Computed values

At the HSEsol level, a neutral Ge interstitial in SnGe2Si5 [P3m1] (48-atom cell) shows a near-Fermi-level density of states (DOS, window half-width ≈ 0.4 eV) of 0.179 states/eV per atom.
At the r2SCAN level, Mg₃PdAl₃Ge₂ [No. 189] shows a near-Fermi-level density of states (DOS, window half-width ≈ 0.4 eV) of 0.213 states/eV per atom, a polycrystalline shear modulus in the Voigt-Reuss-Hill approximation of 45.19 GPa, a polycrystalline Young's modulus (Hill) of 115.0 GPa, a C11 of 149.5 GPa, a C12 of 52.81 GPa and a C13 of 54.62 GPa.